First-principles data

compound	symmetry	functional	result	experimental value
Al2CdSeS3	P1, triclinic	r2SCAN	EFG Vzz (Cd) 4.48 ×10²¹ V/m²; EFG asymmetry parameter η at the Cd site 0.35; EFG Vzz (Se) -13.2 ×10²¹ V/m²; EFG asymmetry parameter η at the Se site 0.36	-
AgO	P4_2/mmc, tetragonal	r2SCAN	Drude plasma energy ħΩ_p 3.34 eV; Fermi velocity vF (rms) 3.79 ×10⁵ m/s; ρλ 17.7 ×10⁻¹⁶ Ω m²; lowest free-carrier plasma energy 2.95 eV; maximum Drude plasma frequency 4.02 eV; ρ0λ along the best axis 12.7 ×10⁻¹⁶ Ω m²	-
Cd2BaP2	P-3m1, trigonal	r2SCAN+rVV10	m*_DOS (electrons) 0.36 mₑ; Nc at room temperature 5.4e+18 per cm³; energy separation between the two lowest conduction bands 0.04 eV; hole effective mass mp* 0.41 mₑ; density of states effective mass of holes 0.81 mₑ; valence-band effective DOS at room temperature 1.8e+19 per cm³	-
ordered Ba0.5Ca0.5F2	I4_1/amd, tetragonal	HSE06	computed Eg^dir 8.97 eV; computed E_gap with SO coupling 8.73 eV	-
SOD-ZnO	-	HSE06	computed Eg^dir 2.70 eV; computed E_gap with SO coupling 2.68 eV	ZnO (P63mc): band gap = 3.3 eV (298 K); ZnO (phase not stated): band gap = 3.4 eV (intrinsic, undoped)
FeGdCsO3	P2_1/m, monoclinic	r2SCAN+U	cell volume per atom 18.9 Å^3/atom	-
W2TiScC3	Cm, monoclinic	r2SCAN	colour parameter L* 76; color coordinate a* -1; b* coordinate in CIELAB colour space 3; C* 3	-
RhCoCr2	I4/mmm, tetragonal	r2SCAN	mean Cr Bader volume 10.9 Å3; mean Co Bader volume 12.5 Å3; mean Rh Bader volume 17.3 Å3	-
TlBe2Hf2	Cmmm, orthorhombic	r2SCAN	nearest-neighbour spacing d(Be–Be) 2.09 Å; Be–Tl nearest-neighbor distance 2.54 Å; Hf–Be nearest-neighbor distance 2.64 Å	-
Ca3O6As	Cmc2_1, orthorhombic	r2SCAN	distance to the convex hull 72 meV/atom; atomization energy per atom 5.14 eV per atom; ρ 3.42 g/cm3	-
LiBa2AgO4	P4/mmm	r2SCAN	EFG Vzz (Li) 0.44 ×10²¹ V/m²; EFG asymmetry parameter η at the Li site 0.00; modulus of the lithium nuclear quadrupole coupling e²Qq/h 0.423 MHz; highest NQR transition frequency for Li 0.212 MHz; EFG Vzz (Ag) 5.67 ×10²¹ V/m²; EFG asymmetry parameter η at the Ag site 0.00	-
CaHfPt	P4/nmm	r2SCAN	bulk modulus B 74 GPa	-